First-principles data

We ran optB86b-vdW on tetragonal BaAuSn3 (space group I4mm, no. 107) and found that its density of states N(E) averaged over approximately E_F ± 0.2 eV is 0.290 states/eV per atom.
We ran EV93 on Y2SnC (space group P63/mmc) and found that its density of states N(E) averaged over approximately E_F ± 0.2 eV is 0.342 states/eV per atom.
When hexagonal Y3NiIn3Sn2 (space group P-62m, no. 189) is calculated with DFT (r2SCAN), the density of states N(E) averaged over approximately E_F ± 0.2 eV is 0.543 states/eV per atom.
We ran vdW-DF2 on rhombohedral Fe4CoAl2 (space group R-3m, no. 166) and found that its density of states N(E) averaged over approximately E_F ± 0.2 eV is 0.873 states/eV per atom, its spin polarization near the Fermi level is -17.66 % and its maximum spin magnetic moment on a single atom is 2.173 Bohr magnetons.